Calculated properties

diamond-cubic Ge [Fd-3m], Si on Ge's site next to interstitial H, at the measured lattice, charge 0, spin 1/2, about C3v symmetry, nucleus: Ge with 4 Ge at 2.44 to 2.45 Å, 7.66 Å from the atom with the most spin, mean of 3 alike by PBEsol on HSE06 geometries (remark: this charge is never the stable one; probably depends on the cell's size; the isotropic part lacks core polarization) -> ⁷³Ge isotropic HF parameter a -9.50 MHz, ⁷³Ge dipolar hyperfine constant T (A∥ = a_iso + 2T) -0.05 MHz